| crystal | symmetry | case | theory | remark | lowest zone-center optical phonon frequency (negative if imaginary) [cm⁻¹] |
|---|---|---|---|---|---|
| ordered ZrW₀.₅Mo₀.₅S₄ | P3m1, trigonal | - | GFN1-xTB (tight binding) | doubtful: it relaxed to a cell whose proportions differ from the given one's by over 8% | 15.42 |
| Hf2GeSiO8 | Pm | - | MACE-MPA-0 (machine-learned potential) | - | 91.94 |
| TlNaI2 | P4/mmm | - | DFT-LDA | - | 30.02 |
| ordered Si₀.₅Ge₀.₅ | P3m1, trigonal | - | DFT (PBE) | - | 57.02 |
| HfSiC2 | P63mc | - | PET-OMat-S+D3(BJ) (machine-learned potential) | - | 33.62 |
| alpha-germanium telluride | R3m, rhombohedral | (0001) biaxial strain, ε = +1.5% | revPBE | - | 77.24 |
| ordered Na₀.₅Li₀.₅Se | P3m1, trigonal | - | SevenNet-l3i5 (machine-learned potential) | - | -30.59 |
| SnSe2 | - | sheet, +1.5% biaxial strain in its plane | DFT (PBEsol) | - | 108.6 |